First-principles data

1. rhombohedral IrPr6O12 [R-3]: Meep, on r2SCAN with the gap of HSE06 wire-grid polarizer extinction ratio at 193 nm 21.3 dB, wire-grid transmittance T at λ = 193 nm 28 %
2. pyrite-type MgTe2 [Pa-3]: Meep, on r2SCAN+rVV10 with the gap of HSE06 wire-grid polarizer extinction ratio at 193 nm 26.5 dB, wire-grid transmittance T at λ = 193 nm 32 %
3. cubic V2AlO4: Meep, on r2SCAN wire-grid polarizer extinction ratio at 193 nm 9.7 dB, wire-grid transmittance T at λ = 193 nm 46 %
4. tetragonal SnGaAu [P4/nmm]: Meep, on r2SCAN+rVV10 wire-grid polarizer extinction ratio at 193 nm 9.0 dB, wire-grid transmittance T at λ = 193 nm 24 %
5. SrGa2B2O7 [Cmcm]: Meep, on r2SCAN with the gap of HSE06 wire-grid polarizer extinction ratio at 193 nm 1.6 dB, wire-grid transmittance T at λ = 193 nm 87 %
6. Y2Mn2Ni15 [R-3m], gap: HSE06, wavelength: 193, period: 100, width: 30, height: 150: an index that was given by hand (remark: with an index that was given by hand) wire-grid polarizer extinction ratio at 193 nm 13.9 dB, wire-grid transmittance T at λ = 193 nm 26 %, film RI at 193 nm 1.25, imaginary refractive index k of the film at 193 nm 1.75
7. monoclinic Au2CuLa2 [C2/m]: Meep, on r2SCAN wire-grid polarizer extinction ratio at 193 nm 16.9 dB, wire-grid transmittance T at λ = 193 nm 27 %
8. Sm-type Li, gap: HSE06, wavelength: 193, period: 100, width: 30, height: 150: an index that was given by hand (remark: with an index that was given by hand) wire-grid polarizer extinction ratio at 193 nm -15.9 dB, wire-grid transmittance T at λ = 193 nm 2 %, film RI at 193 nm 0.30, imaginary refractive index k of the film at 193 nm 0.49
9. cubic OsInBa2O6 [Fm-3m]: Meep, on r2SCAN with the gap of HSE06 wire-grid polarizer extinction ratio at 193 nm 15.5 dB, wire-grid transmittance T at λ = 193 nm 44 %
10. monoclinic Al2InP3 [Cc], gap: HSE06, wavelength: 193, period: 100, width: 30, height: 150: an index that was given by hand (remark: with an index that was given by hand) wire-grid polarizer extinction ratio at 193 nm 19.2 dB, wire-grid transmittance T at λ = 193 nm 38 %, film RI at 193 nm 1.38, imaginary refractive index k of the film at 193 nm 2.90
11. Cs2Tb6N2Te7 [C2/m]: Meep, on r2SCAN+rVV10 with the gap of HSE06 wire-grid polarizer extinction ratio at 193 nm 26.8 dB, wire-grid transmittance T at λ = 193 nm 28 %
12. tetragonal SnGaIn14 [P4/mmm]: Meep, on r2SCAN wire-grid polarizer extinction ratio at 193 nm -0.4 dB, wire-grid transmittance T at λ = 193 nm 37 %
13. tetragonal SnP: Meep, on r2SCAN wire-grid polarizer extinction ratio at 193 nm 14.4 dB, wire-grid transmittance T at λ = 193 nm 31 %
14. orthorhombic Al4FeSm [Pmma]: Meep, on r2SCAN wire-grid polarizer extinction ratio at 193 nm 15.0 dB, wire-grid transmittance T at λ = 193 nm 31 %
15. tetragonal Bi2O2Te [I4/mmm]: Meep, on r2SCAN with the gap of HSE06 wire-grid polarizer extinction ratio at 193 nm 15.3 dB, wire-grid transmittance T at λ = 193 nm 28 %
16. orthorhombic TiHf2O6 [Pbcn]: Meep, on r2SCAN with the gap of HSE06 wire-grid polarizer extinction ratio at 193 nm 27.1 dB, wire-grid transmittance T at λ = 193 nm 30 %